Simulation summary

[ωB97X-D3(BJ)] gas-phase protolysis Ni(tmeda)Cl2 + HI → Ni(tmeda)ClI + HCl, tmeda: tetramethylethylenediamine: distance between the newly bonded Ni and I atoms in the first product = 2.52 Å, first-product Mayer bond order for the newly created Ni–I bond = 0.90, Hirshfeld atomic charge of nickel in product 1 = 0.24 e, newly formed H–Cl bond distance in product 2 = 1.28 Å, BO_Mayer(H–Cl) of the new bond in product 2 = 0.99
[r2SCAN-D4//ωB97X-D3(BJ)] reaction CH2FCHF2(g) + e⁻ → CHF2CH2(g) + F⁻(g), parent molecule: 1,1,2-trifluoroethane (remark: not checked against measurements): 0 K thermochemical threshold energy = 1.27 eV
[ωB97X-D3(BJ)] gaseous CrOCl⁻, quintet, anion of: chlorooxochromium: d(Cr–O) = 1.653 Å, d(Cr–Cl) = 2.313 Å, Cl-Cr-O bond angle = 141 deg
[PBEsol ΔSCF on r2SCAN+rVV10 geometries] (101)-oriented α-cristobalite SiO2 with a single-silanol surface concentration of 4.9 × 10¹⁴ cm⁻², C atom (in C6H15HfO3; bonded to 3 H and C; one of 3 alike) of the adsorbed product of the step O-H* + Hf(OEt)4 → O-Hf(OEt)3* + EtOH, adsorbed at an areal density of 0.61/nm² (remark: its lab check passed, but had no case like this; the product may have lower forms): BE(C 1s) relative to E_vac of the surface prior to adsorption (single-line experimental calibration) = 289.99 eV
[r2SCAN] midway position of the rigid shift by 1/6[11-2] across (111) in a random face-centred cubic Ag0.833Al0.167 alloy, without solute segregation (remark: not checked against measurements): γ-surface energy = 93.8 mJ/m²
[PBEsol on rescaled r2SCAN geometries] Al3Sc [Pm-3m, cubic], free-standing (111) slab, 1.18 nm thick,, 5 atomic planes, ordered array of 3.5 N adatoms per nm² on the upper surface, at 300 K, current flow in the [10-1] direction (remark: not checked against measurements): ballistic-limit G/W (chemical potential shift Δμ = -0.2 eV) = 5.31 G₀/nm, ballistic-limit G/W (chemical potential shift Δμ = -0.1 eV) = 5.37 G₀/nm, ballistic-limit G/W (chemical potential shift Δμ = +0.1 eV) = 4.55 G₀/nm, ballistic-limit G/W (chemical potential shift Δμ = +0.2 eV) = 5.17 G₀/nm
[CCSD(T)//ωB97X-D3(BJ)] gas-phase dissociative electron attachment e⁻ + SiH3(OEt) → SiH2(OEt) + H⁻ (remark: not checked against measurements): 0 K thermochemical threshold energy = 3.22 eV
[ωB97X-D3(BJ)] the gas-phase ligand exchange TiI4 + Al(N(CH3)2)3 → Ti(N(CH3)2)I3 + Al(N(CH3)2)2I: first reactant's reacting Ti–I bond length = 2.49 Å, Ti-I Mayer BO (reacting bond, reactant 1) = 1.33, Hirshfeld charge of Ti in the first reactant = 0.17 e, Al–N bond length (reacting bond, second reactant) = 1.78 Å, Mayer bond order in reactant 2 of the Al–N bond involved in the reaction = 1.11, net atomic charge of Al in the second reactant from Hirshfeld analysis = 0.58 e